Computed values

We ran PET-OMat-S (machine-learned potential) on cubic NbWMo₂ (Fm-3m) and found that its longitudinal speed of sound in a polycrystal is 5.672 km/s, its transverse speed of sound in a polycrystal is 2.941 km/s and its elastic Debye temperature is 385.6 K.
When Ag2CuIn3Sn2 (Pm) is calculated with TPSS, the density of states within about 0.2 eV of the Fermi level is 0.374 states/eV per atom.
When tetragonal ordered Mg₀.₅Hg₀.₅Br₂ (P-4m2) is calculated with PBE+D3 (remark: without LO-TO splitting), the top optical phonon is 340 cm⁻¹.
We ran GGA-PBEsol on tetragonal CrFeHgZn (P4mm) (at a pressure of 8 GPa) (remark: not the ground state) and found that its calculated band gap is 0.0 eV.